Calculated properties

We ran PBEsol on a (11-20)-oriented surface of ordered AlAs<sub>0.5</sub>Sb<sub>0.5</sub> (R3m) (4.2 Å film) and found that its E<sub>surf</sub> is 0.6 J/m².
We ran LDA on In substituting for Si (site 3 of 3) in Si5C3Ge2 (I-4m2) (10% In) and found that its electronic density of states near the Fermi level (within about 0.4 eV) is 0.148 states/eV per atom.
When ordered Cd<sub>0.25</sub>Mg<sub>0.75</sub>Se<sub>0.5</sub>Te<sub>0.5</sub> (Cmm2) is calculated with PBE+D3(BJ) (remark: doubtful: it includes the strain energy of another functional's geometry), the E<sub>form</sub> is -0.8 eV per atom.
We ran r2SCAN+rVV10 on a sheet of MoSTe (P6<sub>3</sub>mc) (2 layers) (remark: doubtful) and found that its electron work function is 3.3 eV.
When P substituting for S (site 2 of 5) in Hg2Zn3S5 (Cm) (1 in 15) is calculated with PBE (remark: doubtful: it includes the strain energy of another functional's geometry), the ΔE<sub>sub</sub> is 2.3 eV.
When ilmenite sodium antimonate (R-3) is calculated with PBEsol, the static dielectric constant is 8.
When a (100)-oriented surface of TiMoCu<sub>2</sub> (Pmn2<sub>1</sub>) (4.4 Å film) is calculated with EAM (force field), the E<sub>surf</sub> is 1.4 J/m².
We ran PBEsol+D3(BJ) on a sheet of ordered Sn<sub>0.5</sub>Ge<sub>0.5</sub>SSe (C2/m) (2 layers) and found that its conduction band minimum below the vacuum level is 5.6 eV.
When In2GaAl2P5 (R3m) is calculated with r2SCAN+SOC (remark: doubtful: it includes the strain energy of another functional's geometry), the E<sub>form</sub> is -0.5 eV per atom.
When a (001)-oriented surface of monoclinic aluminum niobate (12.3 Å film) is calculated with PET-OMat-S (machine-learned potential), the E<sub>surf</sub> is 0.7 J/m².
When the (11-20) surface of In2Al3AsSb4 (R3m) (6.7 Å film) is calculated with PBE, the theoretical electronic band gap is 0.3 eV.
When the neutral Sc vacancy (VSc) in Cu<sub>2</sub>InScO<sub>4</sub> (P-3m1) (32-atom cell, from the pure elements) is calculated with PBEsol, the E<sub>f</sub> is 11.1 eV.
We ran PBE on the neutral Hf vacancy (VHf) (site 1 of 2) in ordered Hf<sub>0.5</sub>Zr<sub>0.25</sub>Ti<sub>0.25</sub>Si (Pm) (32-atom cell) and found that its electronic density of states near the Fermi level (within about 0.4 eV) is 0.401 states/eV per atom.
When Cd substituting for Mg (CdMg) in Mg<sub>3</sub>NH<sub>3</sub> (Pm-3m) (1 in 12) is calculated with PBE (remark: doubtful: it includes the strain energy of another functional's geometry), the ΔE<sub>sub</sub> is 2.2 eV.
When the (010) surface of α-V2O5 (Pmmn) (5.8 Å film) is calculated with PBE+U, the conduction band minimum below the vacuum level is 4.7 eV. In the lab, V2O5 (Pmmn) shows an electron affinity of 6.46 eV.
We ran PBEsol on Ga5P2As3 (Imm2) and found that its E<sub>form</sub> is -0.3 eV per atom.